Computed values

HISS run on one water molecule incorporated either molecularly or dissociatively (two OH) in amorphous GaZnO of composition Ga:Zn = 1:2, E_F at the CBM, relative to gas-phase H2O (remark: a learned potential made the glass; not checked against measurements, and a related check on crystals missed; without dispersion) finished: site-to-site standard deviation of the formation energy at void-adjacent sites for the dissociated form (two OH), q = 0 = 0.41 eV, std. dev. of E_form over void-side sites for the whole molecule at q = 0 = 0.31 eV